First-principles data

Compound	Symmetry	Case	Method	Remark	Result	measured
AlGaInP₃	#156	+3% (0001) biaxial strain	GW (G0W0@PBE)	-	calculated VBM–CBM gap 1.55 eV	-
HfFe₂BaO₆	#123	-	DFT-LDA	-	N(E) within ~0.2 eV of EF 0.523 states/eV per atom; degree of spin polarisation around EF -50.75 %; largest local spin magnetic moment μ_spin 1.689 μ_B	-
cubic InN	-	-	PBE+D3(BJ)	-	shear sound speed (polycrystalline) 2.746 km s⁻¹; Debye temperature from elastic wave velocities 363.7 K	InN (P63mc): Debye temperature = 660 K (calorimetric, fit over narrow temperature range, heat capacity Debye fit)
Si₆C₅Ge	#156	-	PET-OMAD-S (machine-learned potential)	doubtful: it includes the strain energy of another functional's geometry	E_form -0.07 eV/atom	-
Mg3Y2As4	P-43m	+0.75% biaxial strain in the (001) plane	mBJ	-	calculated Eg^dir 2.137 eV	-
scheelite ReNaO₄	-	-	GGA-PBEsol	-	hole effective mass mh* harmonically averaged over directions 3.056 m0	-
ordered Ge₀.₈₇₅Sn₀.₁₂₅	#31	-	GFN1-xTB (tight binding)	-	Debye temperature from elastic wave velocities 265.8 K	-
MoNbSe₂Te₂	#187	under 3 GPa	PBE+D3(BJ)	-	V/N 21.1 Å3/atom	-
rhombohedral Bi	-	-	PBE+D3(BJ)	doubtful	N(E) within ~0.2 eV of EF 0.068 states/eV per atom	-
ordered Cd₀.₅Hg₀.₅Se	#160	-3% (0001) biaxial strain	PET-OMAD-S (machine-learned potential)	-	V/N 27.6 Å3/atom	-
ordered Ge₁.₅Si₁.₅N₄	#6	-	PET-OMat-S (machine-learned potential)	-	V/N 11.6 Å3/atom	-
NbTaLi₂O₆	#99	-	GGA-PBEsol	-	V/N 12.4 Å3/atom	-
WHf₄Si₅	#166	-	r²SCAN	-	V/N 18.3 Å3/atom	-
NiPtSi₂	#31	-	GGA-PBE	-	V/N 13.9 Å3/atom	-
Hf₂BiKO₆	#12	-	r2SCAN+D3(BJ)	-	calculated VBM–CBM gap 3.38 eV	-
SnCa₆GeO₂	#123	+1.2% (001) biaxial strain	DFT-LDA	-	ΔE vs. the undeformed cell 2.718 meV atom⁻¹; avg. in-plane stress (+ = tension) 1.716 GPa	-